Formula  Space group  Case  Functional  Remark  Axial ⁹¹Zr hyperfine coupling b (A∥ = a + 2b) [MHz]
monoclinic ZrO$_{2}$  P2$_{1}$/c, No. 14  Ga on the Zr site neighboring N on the O site, charge +3, spin 1/2, on the O site with 3 Zr at a mean 2.09 Å, about C1 symmetry, nucleus: Zr with 7 O at 2.07 to 2.31 Å, 3.26 Å from the atom with the most spin  DD-PBE0 on HSE06 geometries  the isotropic part lacks core polarization  -3.33
HfZrO4  Pc  Mg on Hf's site next to Y on Hf's site, polar orthorhombic phase, Hf and Zr in alternate (001) planes, charge 0, spin 1/2, about C1 symmetry, nucleus: Zr with 7 O at 2.05 to 2.27 Å, 2.09 Å from the atom with the most spin  hybrid DFT (HSE06)  a lower, rearranged state exists; the isotropic part lacks core polarization  0.47